Calculated properties

## bare Ir(111), surface Ir atom (bonded to 9 Ir, and to 2 O of the adsorbate; 0.1 Å above the adsorbate-free surface's top heavy atom) beside the adsorbed product of the step O2 → O* + O* (O2 dissociates at its O-O bond), coverage 0.98 per nm²
r²SCAN on r²SCAN+rVV10 geometries results
remark: the product may have lower forms
ground-state Bader charge of Ir: 0.41 e
q_Bader(Ir) with the core hole (hole charge included): 0.24 e